1. orthorhombic AsAuSe in Pca2$_{1}$: HSE06 calculated least direct gap 0.97 eV
2. trigonal Br$_{6}$Cs$_{2}$Th in P-3m1: HSE06 calculated least direct gap 5.26 eV
3. rhombohedral AuCs$_{2}$F in R-3m: HSE06 calculated least direct gap 3.23 eV
4. orthorhombic CsGaO$_{4}$Si in Pna2$_{1}$: HSE06 calculated least direct gap 5.90 eV